First-principles data

Task: estimate the HSE06-D3//r2SCAN+rVV10 result for BuPO3H2 adsorbed on dried amorphous SiO2, with strained, exposed Si and 1.4 free OH per nm² (molecularly adsorbed at 0.69 per nm²) (remark: the same calculation in r2SCAN+rVV10 missed its lab check; one small patch, and a learned potential made the glass; the surface is metastable, as it has a lower form; at best metastable, as a reacted form is lower in r2SCAN+rVV10).
Answer: adsorption energy, defined as E(adsorbate/surface) − E(surface) − E(free adsorbate) -2.48 eV